DFT results

Q: What does HSE06 hybrid DFT give for distrontium stannate (#138)?
A: The magnetic moment per atom is 0.0 μB/atom.

Q: What does r2SCAN+D4 give for gallium mononitride?
A: The magnetic moment per atom is 0.0 μB/atom.

Q: What does r2SCAN meta-GGA give for Co₂Ge₂U (#139)?
A: The magnetic moment per atom is 0.1 μB/atom.

Q: What does r2SCAN+rVV10 give for O₆PtSr₄ (#167)?
A: The magnetic moment per atom is 0.0 μB/atom.

Task: estimate the r2SCAN meta-GGA result for FO₂RbSe (#62).
Answer: magnetic moment per atom 0.0 μB/atom

Q: What does r2SCAN meta-GGA give for Ca₃Pd₄Y (#123)?
A: The magnetic moment per atom is 0.0 μB/atom.

Task: estimate the r2SCAN meta-GGA result for AuHgMg₄ (#26).
Answer: magnetic moment per atom 0.0 μB/atom

Task: estimate the r2SCAN meta-GGA result for CaLaN₄ (#141) (remark: the magnetic order is undecided).
Answer: magnetic moment per atom 0.0 μB/atom